DFT results

Calculations on a free-standing (101) slab of polar orthorhombic (Pca21) HfO2 with 8 cation layers (polar axis c, with 1 × (O replaced by 2 Cl) on each face per 36 Å² cell) with PBEsol on r2SCAN+rVV10 geometries (remark: not checked against measurements; it may have no barrier to the lower form; only metastable) yield a vacuum level at the polarization's positive face minus that at its negative face of -1.86 eV.